DFT results

Formula	Space group	Functional	Remark	Bulk modulus [GPa]
ordered Mg0.2Zn0.8S0.8Se0.2	#160	PET-OMat-S (machine-learned potential)	-	62
TiMoCN	P4mm	MACE-MPA-0 (machine-learned potential)	-	293
intermetallic ScTiCu4Al2	#123	PET-OMat-S (machine-learned potential)	-	119
sodium mercury tin selenide Na2HgSnSe4	#82	PBEsol	-	24
Ti4RuAlN2	P-6m2	PET-MAD-S 1.6 (machine-learned potential)	-	174
intermetallic TiCoAg	#107	HSE06	-	146
intermetallic TaRhIrAl	#47	r²SCAN	-	250
SrB2ZrS3O3	#1	MACE-MPA-0 (machine-learned potential)	-	66
strontium calcium arsenide SrCa2As2	#164	PBEsol	-	40
Ti3SeO5	P31m	SevenNet-0+D3(BJ) (machine-learned potential)	doubtful: the cell is unstable against strain in DFT	34
Au2Na5Ag	P-4m2	PBEsol	-	29
Li2SrPbSb2	P-3m1	SevenNet-l3i5 (machine-learned potential)	-	29
Li3ScAs2	P-3m1	PBEsol	-	61
Zr2SiN	#166	LDA	-	175
BaSWO6	#143	PET-OMAD-S+D3(BJ) (machine-learned potential)	-	50
intermetallic Ti3Rh2Pd	#123	SevenNet-0 (machine-learned potential)	-	152
ordered Cd0.5Hg0.25Zn0.25S	#25	PBEsol	-	64
Lu2B3C	#44	PBEsol	-	207
MgPb2SSe2	#164	PBEsol	-	60
Sr6Pb2SO	#225	MACE-MPA-0+D3(BJ) (machine-learned potential)	-	34
indium aluminum arsenide InAl5As6	#146	r²SCAN	-	73
In2BNAs2	P3m1	HSE06	-	85
Ba2GaSbO6	#225	HSE06	-	159
intermetallic Ca4Cd	#87	HSE06	-	20
RbKAu2SeS	Amm2	PET-MAD-S 1.6 (machine-learned potential)	-	16
SrGe4O9	#5	HSE06	-	125
Ba4CuAuO4Cl2	C2/m	SevenNet-0 (machine-learned potential)	-	47
calcium gold arsenide CaAuAs	#187	optPBE-vdW	-	60
KAuCdS2	P2/c	MACE-MPA-0 (machine-learned potential)	doubtful: it relaxed to a cell whose proportions differ from the given one's by over 8%	18
intermetallic MgAu2ZnAl	#156	PBEsol	-	101
K2BaCdBiSb	#24	r²SCAN	-	18
LiCa2NTe	P4/mmm	PBEsol	-	59